Computed values

[r2SCAN+rVV10] Ti4PdHg (space group P4/mmm): enthalpy of formation = -0.3 eV per atom